Computed values

compound & case & theory & remark & min E$_{seg}$ vs. substitutional solute in bulk NiSi$_{2}$ (E$_{seg}$ < 0: segregation favored) [eV] \\
\hline
Mn_Ni substitutional defect at the Σ5 (310)[001] symmetric tilt GB in NiSi$_{2}$ (fluorite) & one segregated atom for every 0.92 nm² of boundary & r2SCAN meta-GGA & not checked against measurements & 0.59 \\